First-principles data

Task: estimate the DFT-r2SCAN result for CrH₃TeO₆ in R3.
Answer: compression modulus 88 GPa

Task: estimate the DFT-r2SCAN result for GdAl₂Si₂C₄ in P3̄m1.
Answer: compression modulus 184 GPa

Task: estimate the DFT-PBE result for Ce2Ir4Si3P in P4mm.
Answer: compression modulus 171 GPa

Task: estimate the DFT-PBE result for beta-ZrSi in Cmcm.
Answer: compression modulus 143 GPa

Q: What does r2SCAN+U give for MgV(BO₃)₂ in R3̄?
A: The compression modulus is 162 GPa.

Q: What does r2SCAN+rVV10 give for silver lead iodide (AgPbI₃) in P2₁/m?
A: The compression modulus is 15 GPa.

Q: What does DFT-PBE give for CoIrO4 in P-421m?
A: The compression modulus is 243 GPa.

Q: What does r2SCAN+rVV10 give for lead aluminum fluoride (PbAlF₅) in P4/nmm?
A: The compression modulus is 91 GPa.